PBEsol ΔSCF on r2SCAN+rVV10 geometries predicts that a Hf atom (bonded to O and 11 C, and to O of the surface) of intact adsorbed Hf(MeCp)2Me(OMe) on hydroxylated monoclinic HfO2(-111), with 2.3 terminal OH and 2.3 bridging OH per nm² (coverage 0.76 per nm²) (remark: not checked against measurements; less sure for a transition metal in a compound) has a core-level Hf 4f7/2 binding-energy shift (relative to Hf bonded to O and 11 C in gaseous Hf(MeCp)2Me(OMe)) of 0.18 eV.
PBEsol ΔSCF on r2SCAN+rVV10 geometries gives a Hf atom (in C10H11HfO; bonded to O and 10 C, and to O of the surface) of the adsorbed product of the step O-Hf(C5H5)2Cl* + H2O → O-Hf(C5H5)2(OH)* + HCl (earlier: HfCp2Cl2 binds at O-H and loses Cl as HCl) on SiO2(101) (α-cristobalite, single SiOH: 4.9 nm⁻²) (adsorption density 0.61 nm⁻²) (remark: not checked against measurements; the product may have lower forms; less sure for a transition metal in a compound) a core-level Hf 4f7/2 binding-energy shift (relative to Hf bonded to 2 Cl and 10 C in gaseous HfCp2Cl2) of -0.27 eV.